First-principles data

Q: What does DFT-LDA give for PtAgCuAl intermetallic (#47) ((001)-plane biaxial strain: +2%)?
A: The average volume per atom is 14.1 Å3/atom.

Q: What does SevenNet-0 (machine-learned potential) give for ScInSi2O7 (#5)?
A: The average volume per atom is 12.1 Å3/atom.